compound & symmetry & system & theory & remark & ω$_{max}$(Γ) [1/cm] \\
\hline
trigonal TaPt$_{2}$SSe$_{5}$ & P3m1 & under 3 GPa pressure & r2SCAN+D3(BJ) & without LO-TO splitting & 334 \\
cubic LiYAuIn & F$\bar{4}$3m & - & GGA-PBEsol & without LO-TO splitting & 321 \\
orthorhombic La$_{3}$NbO$_{7}$ & Cmcm & - & r²SCAN & without LO-TO splitting & 809 \\
tetragonal HfNi$_{2}$Si$_{2}$ & I4/mmm & - & MACE-MPA-0 (machine-learned potential) & without LO-TO splitting & 481 \\